DFT results

- AsH4Mn3O8 (space group Pnma, no. 62): r2SCAN+U E(trial's own order) − E(lowest order found, collinear or not) 0.0 meV per magnetic atom, noncollinear stabilization energy with the crystal structure held fixed 0.0 meV per magnetic atom, energy gain of noncollinear order over the lowest collinear state 0.0 meV per magnetic atom, noncoplanar energy gain ΔE vs. the lowest collinear or coplanar spin arrangement 0.0 meV per magnetic atom, stabilization energy of the lowest collinear or noncollinear state relative to the ferromagnet 8 meV per magnetic atom, μ₀M (noncollinearity allowed) 0.00 T
- O5Sc2Tc (space group C2/c, no. 15): r²SCAN heat of formation -2.97 eV atom⁻¹
- CuNiS4Y (space group Cm, no. 8): r2SCAN+rVV10 density 4.27 g/cm^3, signed distance to the hull of all other phases (positive above) 123 meV per atom, cohesive energy per atom 4.68 eV atom⁻¹, density of states at the Fermi energy 0.27 per eV per atom
- CaCrO3 (space group Pnma): r²SCAN volume magnetization μ0M 0.00 T, energy of the lowest non-ferromagnetic order relative to the ferromagnetic state -25 meV per magnetic atom
- Ca2GaN3Sn (space group P2_1/m, no. 11): r²SCAN density 4.78 g/cm^3, signed distance to the hull of all other phases (positive above) 48 meV per atom, cohesive energy per atom 4.25 eV atom⁻¹
- CaNaSb (space group P-62m, no. 189): r²SCAN magnetic moment 0.00 μB/atom
- hexagonal BaHO2Ti: r²SCAN modulus of rigidity (G) 65 GPa, Young's modulus of elasticity 164 GPa
- P5ScTi4 (space group P6_3/mmc, no. 194): r2SCAN+rVV10 cell volume per atom 16.0 Å³/atom
- Ga2S5SrZn (space group P2_1, no. 4): r²SCAN cell volume per atom 23.5 Å³/atom
- Hf3O8V2 (space group P2/c, no. 13): r²SCAN bulk modulus K 169 GPa
- Cu4NiP2 (space group Pbcm, no. 57): r2SCAN+rVV10 density 7.51 g/cm^3, signed distance to the hull of all other phases (positive above) 58 meV per atom, cohesive energy per atom 4.21 eV atom⁻¹, density of states at the Fermi energy 0.28 per eV per atom
- CuGaS2 (copper gallium sulfide) (space group I4/mcm, no. 140): r²SCAN heat of formation -0.46 eV atom⁻¹
- SrCu4As2 (space group R-3m): r²SCAN calculated VBM–CBM gap 0.00 eV
- Al3VZr2 (space group P6_3/mmc, no. 194): GGA-PBEsol bulk modulus K 121 GPa
- ordered NiSe0.5S0.5 (space group Pbcm, no. 57): r2SCAN+rVV10 cell volume per atom 14.9 Å³/atom
- TiSe2 (titanium diselenide) (space group R3m, no. 160), element: Mg: r2SCAN+rVV10 calculated Eg after Mg filling 0.00 eV
- AgCrZr2 (space group P4mm, no. 99): r²SCAN density 7.46 g/cm^3, signed distance to the hull of all other phases (positive above) 125 meV per atom, cohesive energy per atom 4.38 eV atom⁻¹, density of states at the Fermi energy 0.74 per eV per atom
- BCoNb (space group Cmcm, no. 63): r²SCAN magnetic moment 0.43 μB/atom
- Li2HfTeO6 (space group R3): the RPA on the volume (on r2SCAN's orbitals) V0 (RPA) 11.34 Å³/atom
- CCl6Cs7N (space group P1, no. 1): r²SCAN modulus of rigidity (G) 8 GPa, Young's modulus of elasticity 21 GPa
- InBi (space group P4/nmm): r²SCAN density 8.50 g/cm^3, signed distance to the hull of all other phases (positive above) 59 meV per atom, density of states at the Fermi energy 0.25 per eV per atom
- Li2MnS9Sn2Ta4 (space group R3m, no. 160): r2SCAN+rVV10 density 6.66 g/cm^3, signed distance to the hull of all other phases (positive above) 39 meV per atom, cohesive energy per atom 5.33 eV atom⁻¹, density of states at the Fermi energy 0.18 per eV per atom
- Cu3Si3B2 (space group P-1): r²SCAN cell volume per atom 12.9 Å³/atom
- (112)-oriented BCoRe surface (space group Pnma, no. 62), ISPIN = 1: r²SCAN E_surf 2.88 J/m²